Rb$_{4}$LiCuO$_{4}$ (C2/m) | r2SCAN | crystallographic density D$_{x}$: 4.68 g/cm3 | decomposition energy (negative if stable): 77 meV/atom | cohesive energy per atom: 3.18 eV per atom
Ba$_{3}$FeO$_{5}$ (I4/mcm) | r2SCAN | crystallographic density D$_{x}$: 5.86 g/cm3 | decomposition energy (negative if stable): 9 meV/atom | cohesive energy per atom: 5.28 eV per atom
Co18In (R-3) | r2SCAN | net spin moment: 1.71 μB per atom
MgAuAl (P-62m) | r2SCAN | volume: 17.7 Å³/atom
Mg5CdBi4 (R3m) | r2SCAN | decomposition energy (negative if stable): 24 meV/atom | N(E$_{F}$): 0.09 per eV per atom
Ba3GeTeS4 (Pnma) | HSEsol | calculated minimum direct band gap: 3.18 eV | calculated electronic band gap E$_{g}$ with SOC included: 2.99 eV | crystallographic density D$_{x}$: 4.59 g/cm3 | decomposition energy (negative if stable): 26 meV/atom; vs experiment: band gap = 2.5 eV (orthorhombic)
MnS$_{3}$ (R-3) | PBE | volume: 19.4 Å³/atom
Ca$_{4}$BiBr$_{5}$ (C2/m) | HSE06 | calculated band-gap energy: 1.79 eV
CuZr2NbS6 (P312) | r2SCAN+rVV10 | volume: 19.1 Å³/atom
NiTcSb$_{2}$O$_{6}$ (R3) | r2SCAN | calculated band-gap energy: 1.84 eV
ThNi$_{2}$ (P6/mmm) | r2SCAN | crystallographic density D$_{x}$: 10.68 g/cm3 | decomposition energy (negative if stable): 36 meV/atom | cohesive energy per atom: 5.45 eV per atom | N(E$_{F}$): 1.08 per eV per atom
RbYSe$_{2}$ (R-3m) | r2SCAN+rVV10 | reaction energy ΔE$_{rxn}$ for decomposition releasing Se(s): 4.09 eV per Se atom | mass of selenium liberated in step 1 relative to initial sample mass: 47.5 %
ScNiP (Pnma) | PBE | volume: 14.0 Å³/atom
Mn(NH$_{2}$)$_{2}$ (Ibam) | r2SCAN+rVV10 | crystallographic density D$_{x}$: 2.29 g/cm3 | decomposition energy (negative if stable): 48 meV/atom | cohesive energy per atom: 3.58 eV per atom
Mn$_{2}$FeSb$_{2}$ (Ibam) | r2SCAN | formation energy per atom: -0.09 eV per atom
La$_{2}$RhRuI$_{2}$ (P-3m1) | vdW-DF-cx | crystallographic density D$_{x}$: 6.58 g/cm3 | decomposition energy (negative if stable): 118 meV/atom | N(E$_{F}$): 0.80 per eV per atom
iron orthovanadate-II, element: Li | r2SCAN+U | average binding energy of interstitial Li: 3.03 eV per atom | mean lithium intercalation potential: 3.03 V | volume expansion upon Li insertion: 7.7 % | number of Li atoms inserted per formula unit: 1 | energy above the convex hull of competing phases when fully loaded with lithium: 12 meV/atom
CrMnRuIn (F-43m) | r2SCAN | max. atomic moment: 3.80 μB | saturation magnetic polarisation J$_{s}$: 0.04 T | magnitude of the spin polarization at the Fermi level: 64 % | FM stabilisation energy against the most favourable competing order: -433 meV per magnetic atom
CuAu$_{7}$ (C2/m) | r2SCAN | crystallographic density D$_{x}$: 17.55 g/cm3 | decomposition energy (negative if stable): 33 meV/atom | N(E$_{F}$): 0.28 per eV per atom
hexagonal MnFeP | r2SCAN | crystallographic density D$_{x}$: 6.83 g/cm3 | decomposition energy (negative if stable): -74 meV/atom | cohesive energy per atom: 4.30 eV per atom | N(E$_{F}$): 0.26 per eV per atom
Ba2Lu2O4Te (Cmmm) | PBE | formation energy per atom: -2.85 eV per atom
α-nickel sulphide (P6$_{3}$/mmc), j: 1.5, double counting: following, kelvin: 600 | PBEsol+DMFT at 600 K with J = 1.5 eV | minimum of the magnetic-ion character at the VBM and at the CBM (DMFT, 0 if gapless or if the gap is set by a wide band): 44 %
N$_{2}$Se$_{2}$S$_{4}$O$_{4}$ (P1) | r2SCAN+D4 | formation energy per atom: -0.24 eV per atom
Ca₂CoO₆W (P2₁/c) | a test of r2SCAN+U's magnetic order (no splitting calculated) | mean AM spin splitting at the HSE06 level: 0.000 eV